TlHgF3 [#161], nonmagnetic calculation | r²SCAN+rVV10 | calculated Eg: 2.31 eV
K2P4S11 [P1] | hybrid DFT (HSE06) | calculated Eg: 2.69 eV